DFT results

We ran r2SCAN+rVV10 on Cs2As3 in #69 and found that its mean atoms-in-molecules (AIM) basin volume for Cs is 40.8 Å³ and its mean atoms-in-molecules (AIM) basin volume for As is 36.3 Å³.
When SrCe3Ti4O12 in #6 is calculated with r2SCAN+U, the mean atoms-in-molecules (AIM) basin volume for Sr is 15.5 Å³, the mean atoms-in-molecules (AIM) basin volume for Ce is 17.0 Å³, the mean atoms-in-molecules (AIM) basin volume for Ti is 7.4 Å³ and the mean atoms-in-molecules (AIM) basin volume for O is 12.5 Å³.
When Cr4Mn2Al3C3 in #15 is calculated with DFT (r2SCAN), the mean atoms-in-molecules (AIM) basin volume for Cr is 10.8 Å³, the mean atoms-in-molecules (AIM) basin volume for Mn is 11.9 Å³, the mean atoms-in-molecules (AIM) basin volume for Al is 13.6 Å³ and the mean atoms-in-molecules (AIM) basin volume for C is 9.6 Å³.
When Pr2PtO4 in #64 is calculated with DFT (r2SCAN), the mean atoms-in-molecules (AIM) basin volume for Pr is 16.9 Å³, the mean atoms-in-molecules (AIM) basin volume for Pt is 20.3 Å³ and the mean atoms-in-molecules (AIM) basin volume for O is 12.7 Å³.